Computed values

crystal	symmetry	theory	ΔH_f [eV per atom]	experimental value
CuBe3BS5	C2221	r2SCAN	-0.90	-
SbTi3	Cmme	r2SCAN	-0.39	-
SrMg2N2	P-3m1	HSE06	-0.71	-
YReC2	P63/mmc	r2SCAN	-0.19	-
Ti2PtH2	I4/mmm	r2SCAN	-0.64	-
Cs3O4P	Cm	PBEsol	-2.19	Cs3O4P (Pnma): formation enthalpy = -1909 kJ/mol (298 K)
PbO	C2/c	r2SCAN+rVV10	-1.25	PbO (litharge (red), P4/nmm): formation enthalpy = -219 kJ/mol (298.15 K)
ordered chalcopyrite P2SnZn	-	r2SCAN	-0.28	formation enthalpy = -86.6 kJ/mol
double perovskite Ba2O6TaTb	I4/m	r2SCAN	-3.47	-
Li3PdHF2	R-3m	r2SCAN	-1.94	-
Sc3W2NiSi3	Amm2	PBE	-0.54	-
Zr4P3Te2	R-3m	r2SCAN+rVV10	-1.34	-
K3Nb2AsSe11	Cc	r2SCAN+rVV10	-0.85	-
Be3O24Si9Y2	P6/m	r2SCAN	-3.14	-
Ba5H2I4O2	Cmcm	r2SCAN+rVV10	-2.11	-
BCaN	I4/mmm	r2SCAN	-1.02	-
InTh	Pbcm	r2SCAN	-0.36	-
As2Lu3Ru3Si	P-62m	r2SCAN	-1.10	-
SrPdP	P63/mmc	r2SCAN	-1.12	-
AgAu7CoCu2O2	P3m1	r2SCAN+rVV10	-0.34	-
La4O15SrTi4	P321	r2SCAN	-3.59	-
AlPd2Y	Fm-3m	PBEsol	-0.85	-
VBe4C3	P63/mmc	r2SCAN	-0.29	-
Cl3Mn	C2/c	r2SCAN+rVV10	-1.34	-